DFT results

Compound  Theory  Remark  Result
a-W0.51Y0.2Al0.17Ta0.12  DFT-r2SCAN  a learned potential made the glass; some cells are partly ordered; this method failed its lab check  total thermal conductivity (100 K) 1.66 W/(m K); total thermal conductivity (150 K) 2.34 W/(m K); total thermal conductivity (200 K) 3.01 W/(m K); total thermal conductivity (250 K) 3.67 W/(m K); total thermal conductivity (400 K) 5.70 W/(m K); total thermal conductivity (500 K) 7.08 W/(m K)
a-Cu0.74Ti0.26  DFT-r2SCAN  a learned potential made the glass; some cells are partly ordered; this method failed its lab check  total thermal conductivity (600 K) 9.94 W/(m K)
non-crystalline Ni0.55Al0.14B0.11N0.2  DFT-r2SCAN  a learned potential made the glass; this method failed its lab check  total thermal conductivity (600 K) 7.53 W/(m K)
a-Ni0.5Ta0.15B0.35  DFT-r2SCAN  a learned potential made the glass; this method failed its lab check  total thermal conductivity (100 K) 1.79 W/(m K); total thermal conductivity (150 K) 2.57 W/(m K); total thermal conductivity (200 K) 3.29 W/(m K); total thermal conductivity (250 K) 4.00 W/(m K); total thermal conductivity (400 K) 6.06 W/(m K); total thermal conductivity (500 K) 7.42 W/(m K)
a-Ni0.67Ca0.16W0.05P0.12  DFT-r2SCAN  a learned potential made the glass; this method failed its lab check  total thermal conductivity (100 K) 1.74 W/(m K); total thermal conductivity (150 K) 2.48 W/(m K); total thermal conductivity (200 K) 3.19 W/(m K); total thermal conductivity (250 K) 3.88 W/(m K); total thermal conductivity (400 K) 5.93 W/(m K); total thermal conductivity (500 K) 7.28 W/(m K)
a-Ta0.53Zr0.47  DFT-r2SCAN  a learned potential made the glass; some cells are partly ordered; this method failed its lab check  total thermal conductivity (600 K) 11.2 W/(m K)
amorphous La44Ti26Ca24W6  DFT-r2SCAN  a learned potential made the glass; the alloy has partly unmixed; this method failed its lab check  total thermal conductivity (600 K) 8.22 W/(m K)
a-Nb-Ge (30 at.% Ge, balance Nb)  DFT-r2SCAN  a learned potential made the glass; this method failed its lab check  total thermal conductivity (100 K) 1.92 W/(m K); total thermal conductivity (150 K) 2.72 W/(m K); total thermal conductivity (200 K) 3.46 W/(m K); total thermal conductivity (250 K) 4.19 W/(m K); total thermal conductivity (400 K) 6.38 W/(m K); total thermal conductivity (500 K) 7.86 W/(m K)
a-Ca-La (30 at.% La, balance Ca)  DFT-r2SCAN  a learned potential made the glass; some cells are partly ordered; this method failed its lab check  total thermal conductivity (600 K) 9.27 W/(m K)
a-Ni0.5W0.28B0.22  DFT-r2SCAN  a learned potential made the glass; this method failed its lab check  total thermal conductivity (100 K) 2.01 W/(m K); total thermal conductivity (150 K) 2.86 W/(m K); total thermal conductivity (200 K) 3.66 W/(m K); total thermal conductivity (250 K) 4.44 W/(m K); total thermal conductivity (400 K) 6.76 W/(m K); total thermal conductivity (500 K) 8.32 W/(m K)
a-W0.6Zr0.26Ta0.14  DFT-r2SCAN  a learned potential made the glass; this method failed its lab check  total thermal conductivity (100 K) 2.07 W/(m K); total thermal conductivity (150 K) 2.94 W/(m K); total thermal conductivity (200 K) 3.77 W/(m K); total thermal conductivity (250 K) 4.60 W/(m K); total thermal conductivity (400 K) 7.10 W/(m K); total thermal conductivity (500 K) 8.80 W/(m K)
amorphous Zr36Ir26Cu21Ta17  DFT-r2SCAN  a learned potential made the glass; this method failed its lab check  total thermal conductivity (100 K) 1.79 W/(m K); total thermal conductivity (150 K) 2.54 W/(m K); total thermal conductivity (200 K) 3.26 W/(m K); total thermal conductivity (250 K) 3.97 W/(m K); total thermal conductivity (400 K) 6.09 W/(m K); total thermal conductivity (500 K) 7.51 W/(m K)
a-Ti0.49Ta0.2B0.31  DFT-r2SCAN  a learned potential made the glass; this method failed its lab check  total thermal conductivity (600 K) 8.11 W/(m K)
a-Ta0.39Ti0.29Nb0.08B0.24  DFT-r2SCAN  a learned potential made the glass; this method failed its lab check  total thermal conductivity (600 K) 8.96 W/(m K)
a-Zr0.66Si0.34  DFT-r2SCAN  a learned potential made the glass; this method failed its lab check  total thermal conductivity (100 K) 1.61 W/(m K); total thermal conductivity (150 K) 2.28 W/(m K); total thermal conductivity (200 K) 2.92 W/(m K); total thermal conductivity (250 K) 3.55 W/(m K); total thermal conductivity (400 K) 5.43 W/(m K); total thermal conductivity (500 K) 6.70 W/(m K)
amorphous W64Ni36  DFT-r2SCAN  a learned potential made the glass; some cells are partly ordered; this method failed its lab check  total thermal conductivity (100 K) 2.22 W/(m K); total thermal conductivity (150 K) 3.17 W/(m K); total thermal conductivity (200 K) 4.08 W/(m K); total thermal conductivity (250 K) 4.98 W/(m K); total thermal conductivity (400 K) 7.67 W/(m K); total thermal conductivity (500 K) 9.48 W/(m K)
amorphous Zr70Si16Ta14  DFT-r2SCAN  a learned potential made the glass; this method failed its lab check  total thermal conductivity (600 K) 9.32 W/(m K)
a-W0.8Cu0.15P0.05  DFT-r2SCAN  a learned potential made the glass; this method failed its lab check  total thermal conductivity (600 K) 10.5 W/(m K)
amorphous Cu59B21Pd13Zr7  DFT-r2SCAN  a learned potential made the glass; this method failed its lab check  total thermal conductivity (600 K) 10.3 W/(m K)
a-Mo0.54Ti0.1W0.06B0.3  DFT-r2SCAN  a learned potential made the glass; this method failed its lab check  total thermal conductivity (100 K) 2.11 W/(m K); total thermal conductivity (150 K) 3.02 W/(m K); total thermal conductivity (200 K) 3.86 W/(m K); total thermal conductivity (250 K) 4.69 W/(m K); total thermal conductivity (400 K) 7.16 W/(m K); total thermal conductivity (500 K) 8.84 W/(m K)
a-Ni0.66Si0.34  DFT-r2SCAN  a learned potential made the glass; this method failed its lab check  total thermal conductivity (100 K) 2.20 W/(m K); total thermal conductivity (150 K) 3.15 W/(m K); total thermal conductivity (200 K) 4.04 W/(m K); total thermal conductivity (250 K) 4.91 W/(m K); total thermal conductivity (400 K) 7.45 W/(m K); total thermal conductivity (500 K) 9.11 W/(m K)
a-Zr0.5Pt0.35P0.15  DFT-r2SCAN  a learned potential made the glass; this method failed its lab check  total thermal conductivity (600 K) 7.19 W/(m K)
non-crystalline W0.55Si0.21P0.24  DFT-r2SCAN  a learned potential made the glass; this method failed its lab check  total thermal conductivity (600 K) 7.38 W/(m K)
a-Ta0.65Ni0.35  DFT-r2SCAN  a learned potential made the glass; this method failed its lab check  total thermal conductivity (100 K) 1.96 W/(m K); total thermal conductivity (150 K) 2.78 W/(m K); total thermal conductivity (200 K) 3.58 W/(m K); total thermal conductivity (250 K) 4.37 W/(m K); total thermal conductivity (400 K) 6.75 W/(m K); total thermal conductivity (500 K) 8.36 W/(m K)